Formula; Space group; Method; Result
LaThTaO6; P-62c; r2SCAN meta-GGA; "density 8.19 g/cm³; energy above competing phases 46 meV/atom; cohesive energy 7.57 eV/atom"
NaDyTi₂O₆; No. 11; r2SCAN meta-GGA; "density 5.73 g/cm³; energy above competing phases 26 meV/atom"